Calculated properties

rev-vdW-DF2 gives Ir on Pt's site beside a vacancy of Se in free-standing monolayer 1T-PtSe2 (remark: depends on the cell's size; not checked against measurements) a binding energy of the complex (neutral pair from neutral constituents, positive means attraction) of 0.22 eV. r2SCAN predicts that IrZr2 [I4/mcm] (after r2SCAN structural relaxation) (remark: the lattice has imaginary phonons at 295 K in one or more functionals) has a Sharvin conductance per unit area through the (001) plane of 0.521 ×10¹⁵ S/m², a Sharvin conductance per unit area through the (100) plane of 0.506 ×10¹⁵ S/m², a Sharvin conductance per unit area through the (110) plane of 0.507 ×10¹⁵ S/m², a Sharvin conductance per unit area through the (101) plane of 0.541 ×10¹⁵ S/m² and a Sharvin conductance per unit area through the (111) plane of 0.536 ×10¹⁵ S/m². r²SCAN+rVV10 gives hydroxylated low-cristobalite SiO2(101) with 4.9 non-geminal silanols per nm², after 1.2 HF per nm² have adsorbed (A = 1.63 nm² per surface cell) (remark: from a provisional projection) a mean ICOHP per H-O bond, added H with 1 O neighbors of -9.36 eV and an ICOBI-derived mean bond order of H–O bonds formed by added H having 1 O in the first coordination shell of 0.77. CCSD(T)//ωB97X-D3(BJ) predicts that the gas-phase dissociation n-C4H10 → nBu + H (parent molecule: butane) (remark: not checked against measurements) has an energy required to break the bond at T = 0 K of 4.29 eV. r2SCAN predicts that an O atom (bonded to 1 Ga and 2 Zn; 2.42 Å from the defect) at interstitial H (charge -1; as H on metal; nearest metals In at 1.8 Å, Zn at 1.9 Å, Zn at 1.9 Å, Zn at 2.3 Å and Ga at 3.2 Å) in amorphous In-Ga-Zn-O (In:Ga:Zn = 2:1:1) (remark: not checked against measurements; a learned potential made the glass; usually not the lowest form at this charge; without the cell's charged background, about 0.2 eV higher per unit of positive charge; with the core hole its sign may differ) has an initial-state ΔBE(O 1s) vs. the O mean in the defect-free film of -0.41 eV and a change in the atom's initial-state O 1s binding energy on introducing the defect of -0.45 eV. harmonic transition-state theory on RPBE//rev-vdW-DF2 predicts that decomposition of surface-bound CHCHC to CHC* and CH* on Ru/Si-terminated CsCl-type RuSi (110) has a log10 k_fwd (s⁻¹) at 200 °C of -3.2, a log10 k_fwd (s⁻¹) at 300 °C of -0.2, a log10 k_fwd (s⁻¹) at 400 °C of 1.8 and a log10(k_rev/s⁻¹) at 300 °C, per site at unit coverages of 7.6. harmonic transition-state theory on RPBE//rev-vdW-DF2 gives the reaction CH2CCH* → CHCCH* + H* on Al-terminated RuAl(100) a log10 k_fwd (s⁻¹) at 200 °C of -1.4, a log10 k_fwd (s⁻¹) at 300 °C of 1.2, a log10 k_fwd (s⁻¹) at 400 °C of 3.0 and a log10(k_rev/s⁻¹) at 300 °C, per site at unit coverages of 2.4. optB88-vdW//r²SCAN+rVV10 gives the reaction [C5HF6O2]* + MoCl5 → Cl* + [C5HF6O2]MoCl4 at a full inhibitor layer of hexafluoroacetylacetone (enol) (bound by Hhfac + NH2* → C5HO2F6* + NH3; 1.7 per nm²) on amorphous Si3N4 with surface densities of 4.3 NH2 and 4.3 NH per nm² (slab cell with a surface area of 1.16 nm²) (remark: not checked against measurements; a higher saddle may lie on the way; its edge-sharing tetrahedra may be unusually reactive; one patch of a glass that a learned potential made; the slab has a lower form) an energy of the transition state with respect to the separated reactants of 1.52 eV and a transition-state energy relative to the adsorbed state of 2.32 eV. HSE06 ΔSCF on r²SCAN geometries predicts that a Ga atom (with a share of the trapped electrons; neighbours O at 1.85, 1.89 and 1.91 Å; nearest metal Ga at 2.57 Å; 1.72 Å from the defect) at an O vacancy (charge 0; the missing O was bonded to 1 In and 2 Ga; nearest metals Ga at 1.5 Å, Ga at 1.7 Å, In at 2.4 Å, In at 3.2 Å and Ga at 3.6 Å) in amorphous phase of InGaZnO4 (3 K/ps quench) (remark: not checked against measurements; a learned potential made the glass) has a Ga 2p binding energy relative to the average for gallium in the defect-free film of -0.21 eV. scalar-relativistic r²SCAN predicts that a free pair of neutral tellurium and thallium atoms (lowest state found, repulsive part of V(R), classical collision of moving Tl with stationary Te, lab-frame projectile energy) (remark: not checked against measurements) has a cross-section for nuclear stopping at an energy of 260 eV of 734 eV Å², a cross-section for nuclear stopping at an energy of 781 eV of 1460 eV Å², a cross-section for nuclear stopping at an energy of 2602 eV of 2860 eV Å² and a cross-section for nuclear stopping at an energy of 7805 eV of 4780 eV Å². r2SCAN gives interstitial H in monoclinic ZrO2 [P21/c] (charge -1, C1 symmetry, atom: the defect's H, with 3 Zr and 4 O as neighbours) a highest local vibrational mode (LVM) frequency with only this atom allowed to move of 1430 1/cm, a single-atom vibrational frequency along the axis of intermediate stiffness with all other atoms frozen of 1330 1/cm and a lowest principal Einstein frequency of the atom with the rest of the lattice held fixed of 889 1/cm. r²SCAN+rVV10 predicts that a free-standing (-101) film of 8 cation layers cut from monoclinic (P21/c) Hf0.5Zr0.5O2 (Hf and Zr in alternate planes, with 3 × (O replaced by NH) on each face per 35 Å² cell) (remark: not checked against measurements) has a mean bond length of N bound to 4 cations (inside the film) of 2.13 Å and a mean Bader charge of N bound to 4 cations (inside the film) of -1.68 e.